r²SCAN gives Sr2Cu3Si (Pmm2) a copper 3d occupation number per atom of 9.8, an occupied Cu 3d band centre relative to E_F of -2.99 eV, a silicon 3p occupation number per atom of 3.9 and an occupied Si 3p band centre relative to E_F of -2.03 eV.